noncentrosymmetric orthorhombic Pca2₁ polymorph of ZrO₂, (001) film, biaxial in-plane strain of 0% | r2SCAN+rVV10 | effective coordination number of Zr 6.8 | mean bond length at Zr sites 2.147 angstrom | effective coordination number of O 3.4 | mean bond length at O sites 2.145 angstrom